DFT results

| compound | functional | V-C distance to the leaving ligand in the reactant [Å] | total Wiberg-Mayer bond order to the leaving ligand | relaxed force constant of the bond that breaks [N/m] | Bader charge on the leaving ligand in the reactant [e] | electronic dissociation energy to unrelaxed fragments [kJ/mol] |
|---|---|---|---|---|---|---|
| the gas-phase reaction VEt4 → VEt3 + Et | PBE0-D3(BJ) | 2.013 | 0.86 | 190 | -0.42 | 261 |